Simulation summary

Q: What does r²SCAN give for CuC$_2$N$_8$·H$_2$O (space group C2/c, no. 15)?
A: The compression modulus is 52 GPa.

Q: What does r²SCAN+U give for CaMn2(P2O7)2 (space group P1)?
A: The compression modulus is 52 GPa.

Q: What does r²SCAN give for Ti6PtIn (space group Pm-3)?
A: The compression modulus is 129 GPa.

Q: What does r²SCAN give for Ba$_2$HfO$_6$Sn (space group Fm$\bar{3}$m, no. 225)?
A: The compression modulus is 166 GPa.

Q: What does r²SCAN give for As$_6$Ba$_2$Cu$_7$O$_{24}$ (space group P$\bar{1}$, no. 2)?
A: The compression modulus is 81 GPa.

Task: estimate the r²SCAN+rVV10 result for YIn3Se4 (space group R-3m).
Answer: compression modulus 45 GPa

Task: estimate the r²SCAN result for N$_3$Sc$_2$Ti (space group I4/mmm, no. 139).
Answer: compression modulus 235 GPa

Q: What does r²SCAN give for Ag$_2$Zn (space group C2/m, no. 12)?
A: The compression modulus is 104 GPa.

Task: estimate the r²SCAN result for Li3Nb6O11 (space group P-3m1).
Answer: compression modulus 124 GPa

Task: estimate the r²SCAN result for Ag$_4$F$_3$ (space group Amm2, no. 38).
Answer: compression modulus 71 GPa

Task: estimate the r²SCAN result for AsN$_2$STi$_4$ (space group P$\bar{6}$m2, no. 187).
Answer: compression modulus 192 GPa

Task: estimate the r²SCAN+rVV10 result for strontium hydrogen selenite (space group P$\bar{1}$, no. 2).
Answer: compression modulus 33 GPa

Q: What does r²SCAN give for Ir2PdAl3 (space group P4/mmm)?
A: The compression modulus is 216 GPa.

Task: estimate the r²SCAN result for As$_7$BiGa$_8$ (space group F$\bar{4}$3m, no. 216).
Answer: compression modulus 67 GPa

Q: What does r²SCAN give for La$_2$N$_4$SrTi (space group Cmcm, no. 63)?
A: The compression modulus is 101 GPa.

Q: What does r²SCAN give for CuGe$_2$Nb (space group P4/nmm, no. 129)?
A: The compression modulus is 153 GPa.